HSE06 ΔSCF on r2SCAN+rVV10 geometries predicts that a surface Ga atom (bonded to 5 O, and to O of the adsorbate; 1.7 Å below the adsorbate-free surface's top heavy atom) beside reacted HCOOH (split into CHO2 (on Ga) and H (on O)) on OH-terminated β-Ga2O3(010) with 5.8 terminal and 5.8 bridging hydroxyls per nm² (coverage = 0.73/nm2) (remark: its lab check passed, but had no case like this; other products may be lower) has a core-level Ga 2p3/2 binding-energy shift (relative to the substrate's own line) of -0.03 eV. HSE06 ΔSCF on r2SCAN+rVV10 geometries predicts that a Ga atom (bonded to 3 C, and to As of the surface) of intact adsorbed GaMe3 on pristine GaAs(110) (coverage = 0.74/nm2) (remark: its lab check passed, but had no case like this; at best metastable, as a reacted form is lower) has a core-level Ga 2p3/2 binding-energy shift (relative to the substrate's own line) of -0.85 eV. RPBE ΔSCF on r2SCAN+rVV10 geometries gives a Ga atom (in C2H6Ga; bonded to 2 C, and to 4 Ta of the surface) of the adsorbed product of the step GaMe3 → GaMe2* + Me* on bare Ta(110) (coverage 0.81 per nm²) (remark: not checked against measurements; the product may have lower forms) a core-level Ga 2p3/2 binding-energy shift (relative to Ga bonded to 3 C in gaseous GaMe3, after adding the adsorbate-free surface's work function) of -2.19 eV. PBEsol ΔSCF on r2SCAN+rVV10 geometries predicts that a Ga atom (in C4H12GaN2; bonded to 2 N, and to 2 O of the surface) of the adsorbed product of the step O-H* + Ga(NMe2)3 → O-Ga(NMe2)2* + HNMe2 on hydroxylated monoclinic HfO2(-111) surface (2.3 terminal OH/nm², 2.3 bridging OH/nm²) (coverage = 0.76/nm2) (remark: not checked against measurements; the product may have lower forms) has a core-level Ga 2p3/2 binding-energy shift (relative to Ga bonded to 3 N in gaseous Ga(NMe2)3) of -0.39 eV. PBEsol ΔSCF on r2SCAN+rVV10 geometries gives a Ga atom (bonded to 2 C and Cl, and to O of the surface) of intact adsorbed GaMe2Cl on (101)-oriented α-cristobalite SiO2 with a single-silanol surface concentration of 4.9 × 10¹⁴ cm⁻² (coverage = 0.61/nm2) (remark: not checked against measurements) a core-level Ga 2p3/2 binding-energy shift (relative to Ga bonded to 2 C and Cl in gaseous GaMe2Cl) of -1.10 eV. HSE06 ΔSCF on r2SCAN+rVV10 geometries gives a surface Ga atom (bonded to 3 O, and to N of the adsorbate; 0.9 Å below the adsorbate-free surface's top heavy atom) beside the adsorbed product of the step O-H* + O-W(NtBu)2(NMe2)* → (O)2W(NtBu)2* + HNMe2 (earlier: W(NtBu)2(NMe2)2 binds at O-H and loses NMe2 as HNMe2) on a-InGaZnO4 (6.9 OH/nm²) (coverage = 0.86/nm2) (remark: its lab check passed, but had no case like this; one small patch, and a learned potential made the glass; the surface is metastable, as it has a lower form; the product may have lower forms) a core-level Ga 2p3/2 binding-energy shift (relative to the substrate's own line) of 0.46 eV.